Simulation summary

formula & symmetry & functional & volume [Å³ per atom] \\
\hline
CoSnBr6 & R-3 & r2SCAN & 28 \\